Calculated properties

Al in place of Ge or Si at the interface of NiSi0.5Ge0.5(010) on Si0.5Ge0.5(001), 1.62×10¹⁴ per cm²
functional: r²SCAN
remark: an idealized interface; this method failed its lab check
segregation energy (from the interior of Si0.5Ge0.5): -1.36 eV
segregation energy (from the interior of NiSi0.5Ge0.5): -0.01 eV
partition energy (inside NiSi0.5Ge0.5 less inside Si0.5Ge0.5): -1.35 eV

selenium replacing germanium or silicon at the interface between the Ge layer and the Si0.25Ge0.75(001) substrate, 1.59 x 10^14 cm^-2
functional: r²SCAN
remark: the alloy is an ordered stand-in
segregation energy (from the interior of Si0.25Ge0.75): -0.06 eV
segregation energy (from the interior of Ge): -0.11 eV
partition energy (inside Ge less inside Si0.25Ge0.75): 0.05 eV